{"compound": "trigonal PbBr₂", "space_group": "P3m1", "system": "two-dimensional structure, 4 layers", "method": "r2SCAN+rVV10", "cleavage energy [J/m2]": 0.2}
{"compound": "MnP-type PtSi", "system": "(100) face, 11.2 Å film", "method": "DFT-LDA", "work function [eV]": 5.2, "measured": "PtSi (Pnma): work function = 5.4 eV (approximate mid-value of reported values)"}
{"compound": "tetragonal Ba₂IrO₄", "space_group": "I4/mmm", "system": "point defect P_O (next to 1 Ir), 1 in 20", "method": "r2SCAN meta-GGA", "density of states within about 0.4 eV of the Fermi level [states/eV per atom]": 0.513}
{"compound": "scheelite-type YAsO4", "space_group": "I41/a", "system": "(001) surface, 5.6 Å film", "method": "HSE06@PBE", "calculated smallest direct gap [eV]": 5.810}
{"compound": "rhombohedral Au₃AsS₃", "space_group": "R3c", "method": "GGA-PBEsol", "lattice constant a [Å]": 10.55, "lattice constant c [Å]": 8.975, "density [g/cm³]": 8.771, "mean distance to the nearest neighbour [Å]": 2.308, "mean distance from As to its 3 nearest neighbours [Å]": 2.347}
{"compound": "monoclinic Pb₆TeS₂Se₃", "space_group": "Cm", "method": "PET-OMAD-S (machine-learned potential)", "bulk modulus [GPa]": 38}
{"compound": "cubic In₄Sb₃As", "space_group": "P4̄3m", "system": "neutral point defect V_In, 32-atom cell, from the pure elements", "method": "GGA-PBEsol", "formation energy [eV]": 2.4}
{"compound": "monoclinic HfSiC₂", "space_group": "Cm", "system": "point defect Nb_Hf (site 1 of 2), under -1.5% of biaxial strain in the (11-20) plane (on the ordered crystal's own axes), 1 in 8", "method": "GGA-PBEsol", "calculated widest gap near the Fermi level [eV]": 0.655, "calculated gap between filled and empty levels [eV]": 0.000}
{"compound": "MnP-type RhGe", "system": "(001) face, 6.5 Å film", "method": "GGA-PBE", "work function [eV]": 4.6}
{"compound": "Al₂Cu", "system": "film with its surfaces parallel to the (100) planes, about 9 Å thick, with In for the outermost Al", "method": "GGA-PBE", "calculated band gap [eV]": 0.0}
{"compound": "orthorhombic HfO₂", "space_group": "Pca2₁", "system": "neutral point defect Oᵢ, 24-atom cell, Hf-rich", "method": "GGA-PBEsol", "formation energy [eV]": 7.2}
{"compound": "Cd4Se3S", "space_group": "P-43m", "method": "PET-OMAD-S (machine-learned potential)", "formation energy [eV/atom]": -0.6}
{"compound": "rhombohedral NiSnSb₂", "space_group": "R3m", "method": "SevenNet-0 (machine-learned potential)", "shear modulus (Hill average) [GPa]": 6.19, "Young's modulus (Hill average) [GPa]": 17.84, "elastic constant C11 [GPa]": 62.39, "elastic constant C12 [GPa]": 45.37, "elastic constant C13 [GPa]": 42.73, "elastic constant C33 [GPa]": 62.32}
{"compound": "cubic CsMnF₃", "system": "point defect Cu_Mn, 1 in 6", "method": "r2SCAN meta-GGA", "net spin moment of the cell [μB]": 3.995, "largest spin moment on one atom [μB]": 4.593}
{"compound": "monoclinic BaSe₂", "space_group": "C2/c", "system": "(010) face, 4.8 Å film", "method": "DFT-LDA", "surface energy [J/m2]": 0.5}
{"compound": "IrCuAl2", "space_group": "Cmme", "method": "PET-OMat-S (machine-learned potential)", "volume [Å³/atom]": 14}
{"compound": "tetragonal ZrCuSiAs", "space_group": "P4/nmm", "system": "neutral point defect V_Cu, 32-atom cell, from the pure elements", "method": "PET-OMat-S (machine-learned potential)", "formation energy [eV]": 0.1}
{"compound": "anti-CdCl2-type Cs₂O", "system": "(112̄0) face, 8.3 Å film", "method": "r2SCAN meta-GGA", "surface energy [J/m2]": 0.2}
{"compound": "2H-AlN", "system": "neutral point defect V_Al, 36-atom cell", "method": "HSE06@PBE", "net spin moment of the cell [μB]": 3, "largest spin moment on one atom [μB]": 0.221}
{"compound": "tetragonal PbZnO₂", "space_group": "P4mm", "system": "two-dimensional structure, 1 layer", "method": "r2SCAN+rVV10", "calculated smallest direct gap [eV]": 3.651}
{"compound": "WMoS2Se2", "space_group": "Cm", "system": "sheet, 1 layer", "method": "PBE+D3(BJ)", "cleavage energy [J/m2]": 0.6}
{"compound": "monoclinic Li₆GeMoO₈", "space_group": "P2", "system": "neutral point defect Mo_Li (site 5 of 6), 32-atom cell", "method": "GGA-PBE", "net spin moment of the cell [μB]": 1}
{"compound": "Pb6S3SeTe2", "space_group": "P2/m", "system": "Ag substituting for Pb (next to 4 S and 2 Te), 1 in 12", "method": "r2SCAN meta-GGA", "calculated widest gap near the Fermi level [eV]": 0.741, "calculated gap between filled and empty levels [eV]": 0.000}
{"compound": "Cu2CoSnS4", "space_group": "I-42m", "system": "Sb substituting for Co, 1 in 4", "method": "r2SCAN+rVV10", "remark": "doubtful: it includes the strain energy of another functional's geometry", "substitution energy [eV]": 2.6}
{"compound": "monoclinic SnGeS₂Se₂", "space_group": "C2/m", "system": "two-dimensional structure, 1 layer", "method": "PBEsol+D3(BJ)", "electron affinity [eV]": 5.5}
{"compound": "α-cristobalite-like CO₂", "system": "(100) face, 4.0 Å film", "method": "r2SCAN meta-GGA", "electron affinity [eV]": 2.9}
{"compound": "IrPd2NiGe2", "space_group": "P-4m2", "method": "PET-OMat-S (machine-learned potential)", "shear modulus (Hill average) [GPa]": 41.01, "Young's modulus (Hill average) [GPa]": 113.4, "elastic constant C11 [GPa]": 196.9, "elastic constant C12 [GPa]": 132.3, "elastic constant C13 [GPa]": 130.7, "elastic constant C33 [GPa]": 295.7}
{"compound": "MgZnO2", "space_group": "R-3m", "system": "N substituting for O, under +2.4% of biaxial strain in the (0001) plane ({111} on the underlying cubic axes), 1 in 14", "method": "RPBE", "net spin moment of the cell [μB]": 1, "largest spin moment on one atom [μB]": 0.461}
{"compound": "CdCl2", "space_group": "R-3m", "method": "r2SCAN+D3(BJ)", "lattice constant a [Å]": 3.842, "lattice constant c [Å]": 17.37, "density [g/cm³]": 4.112, "mean distance to the nearest neighbour [Å]": 2.642, "mean spacing of the layers [Å]": 5.791, "measured": "a = 3.854 Å (CdCl2 type), density = 4.047 g/cm³ (298 K, specific gravity)"}
{"compound": "rhombohedral Mg₂In₃AlO₈", "space_group": "R3̄m", "method": "MACE-MPA-0 (machine-learned potential)", "shear modulus (Hill average) [GPa]": 64.16, "Young's modulus (Hill average) [GPa]": 166.9, "elastic constant C11 [GPa]": 230.6, "elastic constant C12 [GPa]": 100.2, "elastic constant C13 [GPa]": 83.83, "elastic constant C33 [GPa]": 261.9}
{"compound": "rhombohedral AlInO₃", "space_group": "R3c", "method": "PW91", "volume [Å³/atom]": 11}
{"compound": "rhombohedral BaFe₂TiO₆", "space_group": "R3", "method": "GGA-PBE", "lattice constant a [Å]": 5.389, "lattice constant c [Å]": 14.47}